## amorphous indium gallium zinc oxide with an atomic ratio of In:Ga:Zn = 1:3:6, In atom (bonded to 4 O at 2.02 to 2.13 Å), defect-free, quenched sample 1
HSE06 on r2SCAN geometries results
remark: such values missed their lab check, which had only other elements; a learned potential made the glass
quadrupole coupling C_Q of ¹¹⁵In: -243 MHz

## a single W adatom on bare AlN(10-10)
HSE06//r2SCAN+rVV10 results
remark: the same calculation in r2SCAN+rVV10 missed its lab check on barriers; assumes that the spin changes freely along the path
hopping diffusion barrier in the easiest direction: 0.295 eV

## GaN (space group F-43m), Be on Ga's site at the intrinsic stacking fault on (111), charge -1
PBEsol on r2SCAN geometries results
remark: not checked against measurements
segregation energy (on the site nearest the fault plane, negative if bound, from the side of the polar fault on which the guest's energy is lower): 0.098 eV
segregation energy (on the lowest site near the fault, negative if bound, from the side of the polar fault on which the guest's energy is lower): 0.004 eV

## amorphous indium gallium zinc oxide with an atomic ratio of In:Ga:Zn = 1:3:2, Ga atom (bonded to 4 O; 3.96 Å from the defect) at an O vacancy holding one H (charge -1; as H on metal; the missing O was bonded to 1 In, 1 Ga and 2 Zn; nearest metals Ga at 1.5 Å, Zn at 1.9 Å, Zn at 2.6 Å, In at 2.7 Å and Ga at 3.6 Å)
r2SCAN results
remark: such values missed their lab check; a learned potential made the glass; it may ionize in a larger cell; metals trap two of the electrons, and in HSE06 such forms are almost never as stable as charge +1; the sign means little, as η is near 1
quadrupole coupling C_Q of ⁷¹Ga: 10.8 MHz
field-gradient asymmetry η: 0.92

## amorphous SiO2 with one OH group to six Si (modelled as Si36O75H6), one Kr atom, at one cell's lowest site, centred 3.53 Å from the nearest atom of the undisturbed glass, closest contact Kr to O 3.55 Å, at rest
r2SCAN+rVV10 results
remark: the glass is a bond-switching model
harmonic wavenumber of the guest with the glass held still (highest mode): 40 cm-1
harmonic wavenumber of the guest with the glass held still (2nd highest mode): 30 cm-1
harmonic wavenumber of the guest with the glass held still (3rd highest mode): 20 cm-1

## Ti at the coincidence interface of Al(111) with Ti-terminated TiN(111), one solute atom per 0.90 nm², matched at 13:12 surface cells, rotated by 16.1°, TiN strained by -1.7% and -1.7%
PBEsol results
remark: not checked against measurements; an idealized interface, with no sites tried inside the TiN; may depend on the cell's size
segregation energy from a substitutional site in bulk Al (negative if bound) (most stable site): -0.20 eV

## Hf(NMe2)4 adsorbed on hydroxylated monoclinic ZrO2(-111), with 4.5 bridging OH per nm², coverage 0.75 per nm², intact
rev-vdW-DF2//r2SCAN+rVV10 results
remark: not checked against measurements; a bond of the surface opens
adsorption energy (negative if bound): -2.35 eV

## 4H-SiC (space group P63mc), F on C's site next to interstitial N, 4H polytype, charge +1, spin 1/2, on the hexagonal site of C, about Cs symmetry, nucleus: C with 4 Si at 1.85 to 1.89 Å, 2.64 Å from the atom with the most spin, mean of 2 alike
r2SCAN on HSE06 geometries results
remark: a lower, rearranged state exists; in a test radical the isotropic part was over 25% off the all-electron value
isotropic ¹³C hyperfine coupling a: 3.93 MHz
axial ¹³C hyperfine coupling b (A∥ = a + 2b): 2.64 MHz

## bare Ru(0001), reaction Ru(C6H6)(chd) → C12H13Ru* + H* (by C-H scission; Ru(C6H6)(chd) = (benzene)(1,3-cyclohexadiene)ruthenium) at a full inhibitor layer of (dimethylamino)trimethylsilane (bound by SiMe3(NMe2) → SiC5H14N* + ½ H2; 1.9 per nm²), less one molecule per cell,, 1.57 nm² cell
r2SCAN+rVV10 results
remark: not checked against measurements; a higher saddle may lie on the way
transition-state energy (relative to the separated reactants): -1.93 eV
activation barrier (from the adsorbed state): 0.06 eV
shift of the transition-state energy by the inhibitor (inhibited less uninhibited surface, each at its best site): 1.20 eV

## elementary step MoNI2* + H* → MoNI* + HI* on β-Mo2N(001) with mixed Mo/N termination
r2SCAN+rVV10//rev-vdW-DF2 results
remark: this method puts whole depositions too far uphill
reaction energy (each species adsorbed separately): 1.96 eV

## Li adatom on free-standing single-layer 1H-MoS2 containing three empty S columns about one ring, where it lands, in a periodic sheet of 75 atoms
r2SCAN+rVV10 results
highest filled level relative to the vacuum (on the atom's side): -5.44 eV
lowest empty level relative to the vacuum (on the atom's side): -5.02 eV

## the aqueous equilibrium [CoF(H2O)5]²⁺ + F⁻ ⇌ [CoF2(H2O)4]⁺ + H2O
LC-ωPBE-D3(BJ)/SMD//B3LYP-D4 with no outer waters results
remark: the same calculation in ωB97M-V/SMD missed its lab check; the method's mean absolute error on like measurements is 8.8 log units
log10 of the binding constant at 25 °C: 18.1

## stack of α-In2Se3-type Ga2Se3 (fourfold side down), α-In2Se3-type Ga2Se3 (fourfold side up) and α-In2Se3-type Ga2Se3 (fourfold side down) (bottom to top) in AbBcA BaCcB CaAbC stacking, sites lettered from the bottom, anions in capitals
r2SCAN+rVV10 results
remark: not checked against measurements
valence band maximum relative to the vacuum above (at 0.32 of the way from Γ to M): -6.340 eV
share of the valence band maximum on layer 1 from the bottom: 71 %
share of the valence band maximum on layer 2 from the bottom: 28 %
share of the valence band maximum on layer 3 from the bottom: 0.00 %
conduction band minimum relative to the vacuum above (at Γ): -5.147 eV
share of the conduction band minimum on layer 1 from the bottom: 15 %

## hydroxylated bixbyite In2O3(111), with 3.4 bridging OH per nm², Cl atom (in ClMoO2; bonded to Mo) of the adsorbed product of the step O-H* + MoO2Cl2 → O-MoO2Cl* + HCl, coverage 0.56 per nm²
r2SCAN ΔSCF on r2SCAN+rVV10 geometries results
remark: not checked against measurements; the product may have lower forms
core-level Cl 2p3/2 binding-energy shift (relative to Cl bonded to Mo in gaseous MoO2Cl2): -1.86 eV
initial-state part of the Cl 2p3/2 shift (relative to Cl bonded to Mo in gaseous MoO2Cl2): -0.85 eV
final-state (screening) part of the Cl 2p3/2 shift (relative to Cl bonded to Mo in gaseous MoO2Cl2): -1.01 eV

## low quartz (SiO2), Zr-for-Si substitution next to Li at an interstitial site, charge +1
r2SCAN results
remark: such values missed their lab check
initial-state O 1s binding-energy shift from the perfect crystal (mean over 2 atoms 1.4 Å from the defect's centre): 0.99 eV
initial-state Si 2p binding-energy shift from the perfect crystal (mean over 2 atoms 2.8 Å from the defect's centre): 0.69 eV
initial-state O 1s binding-energy shift from the perfect crystal (one atom 2.9 Å from the defect's centre): 0.57 eV
initial-state O 1s binding-energy shift from the perfect crystal (one atom 3.0 Å from the defect's centre): 0.54 eV
initial-state O 1s binding-energy shift from the perfect crystal (mean over 2 atoms 3.2 Å from the defect's centre): 1.40 eV
initial-state O 1s binding-energy shift from the perfect crystal (mean over 2 atoms 3.6 Å from the defect's centre): 0.78 eV

## interstitial Zn in organosilicate glass (SiCOH), CH3/Si = 1/3, charge 0, mean over cells' lowest sites
DD-PBE0 on r2SCAN geometries results
remark: not checked against measurements; the glass is a bond-switching model
solution energy (against a free Zn atom): 0.08 eV